Simulation summary

Q: What does vdW-DF2 give for tetragonal SnCuO₂ in #99?
A: The lowest Γ-point phonon frequency excluding acoustic modes (imaginary reported as negative) is 141.9 cm-1.

Task: estimate the PBE result for ZnGeN2 in P21/c (+1% uniaxial strain along [100]).
Answer: effective mass of electrons 0.17 m_e

Task: estimate the PBE0@PBE result for a two-dimensional (2D) nanosheet of GeS.
Answer: calculated smallest direct gap 3.165 eV

Q: What does r2SCAN give for NbW2Si6 in C222 (+3% uniaxial strain along [100])?
A: The DOS within ~0.2 eV of EF is 0.235 states/eV per atom, the strain energy per atom is 13.81 meV atom⁻¹ and the σ (uniaxial, tension positive) is 10.35 GPa.

Q: What does r2SCAN give for rhombohedral Ta₃CP₂ in #155?
A: The DOS within ~0.2 eV of EF is 0.634 states/eV per atom.

Task: estimate the optB88-vdW result for hexagonal PtLi₂ in #194.
Answer: DOS within ~0.2 eV of EF 0.140 states/eV per atom

Q: What does PBE give for orthorhombic WMo₂TiTe₈ in #25 (-1.5% (010) biaxial strain)?
A: The DOS within ~0.4 eV of EF is 0.425 states/eV per atom.

Task: estimate the PBE result for hexagonal BaBPF₁₀ in #189 (+0.5% (0001) biaxial strain).
Answer: calculated electronic band gap 7.2 eV